{"compound": "monoclinic MgCoO₂", "space_group": "P2₁/m", "method": "HSE06 hybrid DFT", "calculated min. direct gap [eV]": 4.04}
{"compound": "trigonal Na₂Al₂SnO₆", "space_group": "P-31m", "method": "HSE06 hybrid DFT", "calculated min. direct gap [eV]": 5.82, "calculated band gap in the presence of spin-orbit coupling [eV]": 5.66, "calculated smallest direct gap including spin–orbit coupling (SOC) [eV]": 5.80}
{"compound": "rhombohedral K₂PbMnI₆", "space_group": "R-3", "method": "HSE06 hybrid DFT", "calculated min. direct gap [eV]": 3.15, "calculated band gap in the presence of spin-orbit coupling [eV]": 2.72}
{"compound": "monoclinic Rb₂BaHg₂S₄", "space_group": "C2/m", "method": "HSE06 hybrid DFT", "calculated min. direct gap [eV]": 2.09, "calculated band gap in the presence of spin-orbit coupling [eV]": 2.07, "calculated smallest direct gap including spin–orbit coupling (SOC) [eV]": 2.07}